Calculated properties

Q: What does transition-state theory on HSE06-D3(BJ)//r²SCAN+rVV10 give for the reaction Ru(tmm)(CO)3 → Ru(tmm)(CO)2* + CO (Ru(tmm)(CO)3 = tricarbonyl(trimethylenemethane)ruthenium) at a full inhibitor layer of acetic acid (bound by AcOH + OH* → C2H3O2* + H2O; 3.4 per nm²), less one molecule per cell, on a-SiO2 (4.1 OH/nm²) (10 Pa gas pressure, 1.45 nm² cell) (remark: not checked against measurements; one patch of a glass that a learned potential made; the slab has a lower form; with estimated vibrations)?
A: The log10 of the net rate per site in s⁻¹, ignoring competing reactions (150 °C) is -16.1, the log10 of the net rate per site in s⁻¹, ignoring competing reactions (250 °C) is -13.3 and the log10 of the net rate per site in s⁻¹, ignoring competing reactions (350 °C) is -11.4.

Q: What does transition-state theory on r²SCAN+rVV10 give for the reaction [C4H10O3Si]H* + Hf(NMe2)4 → [C4H10O3Si]Hf(NMe2)3* + HNMe2 (Hf(NMe2)4 = tetrakis(dimethylamido)hafnium) at a full inhibitor layer of butyltrihydroxysilane (bound by Si(nBu)(OH)3 + NH2* → SiC4H11O3* + NH3; 3.4 per nm²), less one molecule per cell, on a-Si3N4 slab terminated by NH2 (4.3 nm⁻²) and NH (4.3 nm⁻²) (10 Pa gas pressure, 1.16 nm² cell) (remark: not checked against measurements; an unconfirmed saddle; its edge-sharing tetrahedra may be unusually reactive; one patch of a glass that a learned potential made; the reference layer relaxed to a lower form; the separated products may be too high; the slab has a lower form; with estimated vibrations)?
A: The log10 of the net rate per site in s⁻¹, ignoring competing reactions (150 °C) is 4.1, the log10 of the net rate per site in s⁻¹, ignoring competing reactions (250 °C) is 4.0 and the log10 of the net rate per site in s⁻¹, ignoring competing reactions (350 °C) is 3.3.

Task: estimate the transition-state theory on rev-vdW-DF2//r²SCAN+rVV10 result for the reaction HfCp(NMe2)3 → C11H22HfN3* + H* (by C-H scission; HfCp(NMe2)3 = (cyclopentadienyl)tris(dimethylamido)hafnium) at a full inhibitor layer of ethanol (bound by EtOH → C2H5O* + ½ H2; 5.7 per nm²), less one molecule per cell, on bare Ru(0001) surface (10 Pa gas pressure, 1.57 nm² cell) (remark: not checked against measurements; an unconfirmed saddle; assumes that the H is carried off; the inhibitors move aside, over an unknown barrier; with estimated vibrations).
Answer: log10 of the net rate per site in s⁻¹, ignoring competing reactions (150 °C) -12.6, log10 of the net rate per site in s⁻¹, ignoring competing reactions (250 °C) -11.5 and log10 of the net rate per site in s⁻¹, ignoring competing reactions (350 °C) -10.7